Calculated properties

W$_2$SnReS$_8$ in P3m1, #156
functional: PBE+D3(BJ)
average volume per atom: 18 Å3/atom